According to r²SCAN+U+rVV10, Cu2O(SeO4) [P41212] has a calculated band gap E_g of 1.74 eV.
According to r²SCAN, orthorhombic WO₂ [Pnma] has a calculated band gap E_g of 0.81 eV.
At the r²SCAN level, RbBeSb [P4/nmm] (remark: without spin-orbit coupling) shows a calculated band gap E_g of 0.20 eV.
According to r²SCAN+rVV10, Mg5CBi2 [P-3m1] has a calculated band gap E_g of 0.00 eV.
According to HSE06, SrMgAsF [P4/nmm] has a calculated band gap E_g of 2.15 eV.
According to HSE06, Fe2Se3 [R-3c] has a calculated band gap E_g of 0.90 eV.
At the r²SCAN level, SrGePN₃ [R3̄m] shows a calculated band gap E_g of 2.39 eV.
According to r²SCAN+rVV10, AlSi2Bi [I4/mmm] has a calculated band gap E_g of 0.00 eV.
According to r²SCAN+U, spinel Cu2GeO4 [I41/amd] has a calculated band gap E_g of 1.47 eV.
At the r²SCAN+rVV10 level, ZrSnS₄ [P2/m] shows a calculated band gap E_g of 0.26 eV.
At the GW (G0W0@r²SCAN) level, Rb₃AsTeS₃ [Pnma] (start: r²SCAN) shows a calculated band gap E_g of 3.81 eV.
At the r²SCAN+rVV10 level, K₃SmSb₂ [Ibam] (remark: 4f levels left out) shows a calculated band gap E_g of 1.41 eV.